the gas-phase reaction InCl3(OMe2) → InCl3 + Me2O was studied in PBE0-D3(BJ) (remark: this method missed its lab check), where its bond dissociation energy at 298 K (as an enthalpy) equals 91.7 kJ mol⁻¹ and its ΔrS(298 K, 1 bar) equals 146 J/(mol K).

the breakup of the free negative ion MoBr(CO)2⁻ into Mo(CO)2⁻ and Br fragments was studied in ωB97M-V//ωB97X-D3(BJ) (remark: not checked against measurements; unsure, as CCSD(T) disagrees), where its fragmentation energy at 0 K equals 5.04 eV.

Within r²SCAN+rVV10 on r²SCAN geometries, one impact of a neutral 15 eV Ar atom on bare monoclinic HfO2(-111) (incident along the normal, on a line that passes 0.80 Å from O 1.2 Å below the top and 1.59 Å from Hf 1.2 Å below the top, slab at 0 K, at the moment of the greatest force on the projectile) (remark: not checked against measurements; one trajectory, not a mean) is found to have an E$_{pot}$ relative to the resting slab plus the isolated projectile of 8.69 eV.

Within r²SCAN+rVV10, a free-standing (110) film of 8 cation layers cut from tetragonal (P42/nmc) ZrO2 (indexed on a 3.6 × 3.6 × 5.2 Å cell, in-plane lattice relaxed, with areas as cut, bare) (remark: the same calculation in HSE06 missed its lab check; the k-mesh can miss a band edge) is found to have an ionization energy (IE) from the bulk VBM to the mean vacuum level of the two faces of 8.18 eV.